Simulation summary

* TmCuO3 in R3c, No. 161: r2SCAN (remark: 4f moments left out) maximum magnetic moment on an individual atom 0.79 Bohr magnetons, spontaneous magnetization 0.00 T, magnetic energy difference ΔE = E_other − EFM (lowest-energy other order) -152 meV per magnetic atom
* BiTh2N2 in I4/mmm, No. 139: r²SCAN+rVV10, from the optical spectrum ħω_p (Drude) 4.03 eV
* BiF5 in I4/m, No. 87: HSE06, of the electrons alone, at long wavelengths birefringence Δn 0.024, real part of the refractive index 1.428
* HgAlS2 in Pbam, No. 55: DD-RSH-CAM with spin-orbit coupling computed excess of the smallest direct bandgap over the fundamental bandgap at the DD-RSH-CAM level 0.00 eV
* Ac2PtTl4In4 in P4/mmm, No. 123: r2SCAN net spin moment 0.0 μ_B/atom
* jervisite (NaScSi2O6): r2SCAN computed band gap 5.6 eV
* Tc2AlSi2 in I4/mmm, No. 139: PBE volumetric mass density 6.89 g cm⁻³, decomposition energy (negative if stable) -3 meV atom⁻¹, E_coh per atom 5.85 eV atom⁻¹, electronic density of states at the Fermi level N(EF) 0.85 per eV per atom
* Nb2MoGe in Ama2, No. 40: r2SCAN computed band gap 0.0 eV
* TiO2-II: HSE06 computed minimum direct band gap 4.27 eV [experiment: TiO2 (anatase, I41/amd): smallest direct gap 3.5 eV]
* BaZnB2O5 in C2, No. 5: r²SCAN, of the electrons alone birefringence Δn 0.119, real part of the refractive index 1.706
* Ir2Te3 in Pbcn: r2SCAN volumetric mass density 11.33 g cm⁻³, decomposition energy (negative if stable) 48 meV atom⁻¹, E_coh per atom 4.47 eV atom⁻¹, electronic density of states at the Fermi level N(EF) 0.07 per eV per atom
* Ba3Ge2O4Te3 in R3m: r²SCAN with independent particles and G0W0's gap high-frequency dielectric constant ε∞ in the independent-particle approximation 4.53, Abbe's number 16.8, variation of the optical absorption onset with polarisation 0.19 eV, theoretical maximum solar cell efficiency for a film 500 nm thick 0.9 %, linear absorption coefficient at a wavelength of 285 nm 15.77 per μm
* CrS2 in C2/m, No. 12: r²SCAN+rVV10 computed minimum direct band gap 0.56 eV
* NaAsTe2 in C2/c, No. 15: r2SCAN E_form -0.4 eV atom⁻¹
* Pd8Pt11Zn5 in P4/mmm, No. 123: a learned potential, harmonic, on a structure that the potential relaxed and DFT didn't frequency of the softest zone-centre optic mode with a machine-learning interatomic potential (negative when imaginary) 62 1/cm, maximum phonon frequency at Γ from a machine-learned interatomic potential (no NAC) 233 1/cm, lowest phonon frequency at cell-doubling wavevectors from a machine-learning potential (negative if imaginary) 34 1/cm, imaginary soft-mode frequency from an ML potential (most negative value, 0 if none) 0 1/cm, upper limit of the phonon spectrum predicted by an ML potential 236 1/cm, MLIP-predicted mean phonon wavenumber 140 1/cm
* BaRh2Ge2 in I4/mmm, No. 139: linear response in PBEsol electron-phonon mass enhancement parameter λ 0.18
* Hg2Ta3S6 in Amm2, No. 38: r²SCAN+rVV10, for the best-conducting or the mean polarisation lowest plasmon energy for the most conductive or the average polarisation 1.83 eV
* MgIn2Si2O8 in P21/c: DD-r²SCANH with spin-orbit coupling DD-r2SCANH minimum direct gap minus fundamental gap 0.00 eV
* Ti2MoFe in Fm-3m: r2SCAN maximum magnetic moment on an individual atom 2.11 Bohr magnetons, spontaneous magnetization 0.25 T, absolute DOS spin polarization at EF 48 %
* LiBi2NbO6 in R3, No. 146: r2SCAN volumetric mass density 7.61 g cm⁻³, decomposition energy (negative if stable) 52 meV atom⁻¹, E_coh per atom 4.97 eV atom⁻¹
* Cs3KLi2Ga2F12 in P-4m2, No. 115: HSE06 computed band gap 8.4 eV
* Pd2HgCd in I4/mmm, No. 139: r2SCAN E_form -0.4 eV atom⁻¹
* spinel CuZr2S4: linear response in r²SCAN electron-phonon mass enhancement parameter λ 0.50
* AgMgAlCl6 in P312, No. 149: r²SCAN+rVV10 net spin moment 0.0 μ_B/atom